Calculations on HfCl4 adsorbed on a full inhibitor layer of dichlorodimethylsilane (bound by SiMe2Cl2 + H* → SiC2H6Cl* + HCl; 3.3 per nm²), less one molecule per cell, on amorphous HfO2 with 6.7 OH per nm² (1.19 nm² cell, gas at 10 Pa) with transition-state theory on HSE06-D3(BJ)//r2SCAN+rVV10 (remark: not checked against measurements; one patch of a glass that a learned potential made; with estimated vibrations) yield a common logarithm of the fraction of sites occupied by the intact molecule at equilibrium at 250 °C, disregarding reactions of -1.3.
Calculations on tricarbonyl(cycloheptatriene)molybdenum adsorbed on a full inhibitor layer of trimethoxy(propyl)silane (bound by Si(nPr)(OMe)3 → SiC5H13O2* + CH3O*; 1.7 per nm²) on clean TiN(100) surface (at a gas pressure of 10 Pa, in a 1.78 nm² simulation cell) with transition-state theory on rev-vdW-DF2//r2SCAN+rVV10 (remark: not checked against measurements; with estimated vibrations) yield a common logarithm of the fraction of sites occupied by the intact molecule at equilibrium at 250 °C, disregarding reactions of -10.0.